Simulation summary

Within GGA-PBEsol, OsFeSb3As (space group Pm, #6) (uniaxial strain ∥ [010]: -3%) is found to have a lattice constant a of 5.794 Å, a lattice constant b of 3.025 Å, a lattice constant c of 6.441 Å, a density of 10.10 g/cm³, a mean distance to the nearest neighbour of 2.471 Å and a shortest distance from As to its first shell of neighbours of 2.377 Å.